Calculated properties

With RPBE, we obtain for the (0001) rhombohedral Hf35TlSn3GeC28Sb10 surface (space group R3, #146) a H adsorption energy (RPBE) of -0.04 eV, a RPBE adsorption energy of OH of 0.19 eV and a RPBE adsorption energy of H relative to that of OH of -0.23 eV.
Calculations on orthorhombic Pt2Al (space group Pnma, #62) with RPBE yield a H adsorption energy (RPBE) of -0.34 eV, a RPBE adsorption energy of OH of -0.29 eV and a RPBE adsorption energy of H relative to that of OH of -0.05 eV.